Simulation summary

rhombohedral indium gallium zinc oxide (R3m), Y_Zn, ordered model, charge +1, no free-carrier scattering, 1e20 defects/cm³, 300 K, relaxation-time approximation; PBEsol (partly with r²SCAN force constants) + T-matrix and Boltzmann transport (remark: the same calculation in r2SCAN missed its lab check on dopants that give free carriers; the defect's scattering is probably a little low; the real, disordered material conducts heat much less well); Λ_ph at 50% cumulative κ_ph 180 nm